Calculated properties

ωB97X-D3(BJ) gives gaseous RhCp(CO)(OH2)⁺ (doublet, cation of: aqua(carbonyl)(cyclopentadienyl)rhodium) a shortest center-to-ligand Rh-C distance of 1.942 Å, a max. central atom-ligand distance d(Rh-C) of 2.248 Å, a Rh–O interatomic distance (central atom to ligand) of 2.154 Å, a θ(C-Rh-Cp) of 128 deg, a C-Rh-O bond angle of 97 deg and a Cp(centroid)–Rh–O angle of 135 deg.